Calculated properties

According to transition-state theory on r²SCAN+rVV10, the reaction Ru(tmm)(CO)3 → Ru(tmm)(CO)2* + CO* (Ru(tmm)(CO)3 = tricarbonyl(trimethylenemethane)ruthenium) at a full inhibitor layer of pentanenitrile (bound by BuCN → C5H8N* + ½ H2; 2.8 per nm²) on clean TiN (100) facet (1.78 nm² supercell, gas pressure 10 Pa) (remark: not checked against measurements; from a constrained structure, not a true saddle; with estimated vibrations) has a log10 of the reverse rate constant in s⁻¹ (250 °C) of 3.9.